Calculated properties

Mo at the Σ3 (112)[1-10] symmetric tilt grain boundary in bcc W, one solute atom per 0.74 nm² by GGA-PBEsol (remark: the same calculation in r2SCAN missed its lab check) → segregation energy at the preferred site with respect to the substitutional position in bulk W (negative = exothermic) -0.04 eV
Mo at the coincidence interface of W(001) with TiN(001), substituting on the most compressed W site, one solute atom per 0.80 nm², matched at 8:9 surface cells, rotated by 45°, TiN strained by -0.2% and -0.2% by r²SCAN (remark: not checked against measurements; an idealized interface, with no sites tried inside the TiN) → dopant or impurity segregation energy, bulk W substitutional site as zero (negative if trapped) -0.35 eV